First-principles data

The $\mathrm{Ga_{Si}}$–$\mathrm{C_{i}}$ center in 4H-CSi in P6$_3$mc (4H polytype, charge 0, spin 1/2, on the quasi-cubic site of Si, about Cs symmetry, nucleus: C with 1 C at 1.28 Å, 2 Si at 1.80 to 1.97 Å and 1 Ga at 2.20 Å, part of the defect and with the most spin, mean of 2 alike) was studied in HSE, where its ¹³C hyperfine tensor eigenvalue with the smallest absolute value equals 60.8 MHz, its ¹³C hyperfine principal value A$_2$ (intermediate in magnitude) equals 61.7 MHz, its largest-magnitude principal value of the ¹³C hyperfine tensor equals 148 MHz and its core-polarization contribution to the ¹³C isotropic hyperfine coupling constant equals -29.2 MHz.
The $\mathrm{Al_{C}}$–$\mathrm{B_{C}}$ center in cubic diamond (C) (charge -1, spin 1/2, about C3v symmetry, nucleus: C with 4 C at 1.52 to 1.55 Å, 2.28 Å from the atom with the most spin, mean of 3 alike) was studied in HSE, where its ¹³C hyperfine tensor eigenvalue with the smallest absolute value equals 34.5 MHz, its ¹³C hyperfine principal value A$_2$ (intermediate in magnitude) equals 34.6 MHz, its largest-magnitude principal value of the ¹³C hyperfine tensor equals 48.6 MHz and its core-polarization contribution to the ¹³C isotropic hyperfine coupling constant equals -3.87 MHz.
The $\mathrm{C_{N}}$–$\mathrm{Sc_{Al}}$ center in wurtzite AlN (charge 0, spin 1/2, about C3v symmetry, nucleus: C with 3 Al at 1.94 to 1.95 Å and 1 Sc at 2.12 Å, part of the defect and with the most spin) was studied in HSE, where its ¹³C hyperfine tensor eigenvalue with the smallest absolute value equals -23.9 MHz, its ¹³C hyperfine principal value A$_2$ (intermediate in magnitude) equals -23.9 MHz, its largest-magnitude principal value of the ¹³C hyperfine tensor equals 160 MHz and its core-polarization contribution to the ¹³C isotropic hyperfine coupling constant equals -68.8 MHz.
Within HSE, the $\mathrm{C_{O}}$–$\mathrm{Ga_{Zr}}$ center in monoclinic O$_2$Zr (charge 0, spin 1/2, on the O site with 3 Zr at a mean 2.09 Å, about C1 symmetry, nucleus: C with 1 O at 1.43 Å, 1 Ga at 1.92 Å and 2 Zr at 2.21 to 2.76 Å, part of the defect and with the most spin) (remark: this charge is never the stable one) is found to have a ¹³C hyperfine tensor eigenvalue with the smallest absolute value of 29.4 MHz, a ¹³C hyperfine principal value A$_2$ (intermediate in magnitude) of 36.5 MHz, a largest-magnitude principal value of the ¹³C hyperfine tensor of 233 MHz and a core-polarization contribution to the ¹³C isotropic hyperfine coupling constant of -77.3 MHz.